formula, symmetry, system, theory, result
monoclinic C8H2Cl4O4, "C2/m, no. 12", at 1.5 GPa, HSE06+D3, calculated bandgap energy 4.5 eV
trigonal PbGeSeO6, "P312, no. 149", uniaxial strain ε = -1.5% along [0001], LDA, energy difference ΔE with respect to the unstrained lattice 1.248 meV/atom; uniaxial stress (tension positive) -1.827 GPa
orthorhombic YCo, "Cmcm, no. 63", uniaxial strain ε = -3% along [100], TPSS, D(E) averaged from about 0.2 eV below to about 0.2 eV above E_F 0.991 states/eV per atom; mean Fermi speed 1.710 10⁵ m/s
Hf5Al2N3, R-3m, "+1% uniaxial strain along [11-20], other dimensions held", r²SCAN, average nearest-neighbour interatomic distance 2.380 Å; shortest Hf–neighbor distance in the first coordination shell 2.233 Å; largest Hf–ligand distance in the first coordination shell 2.291 Å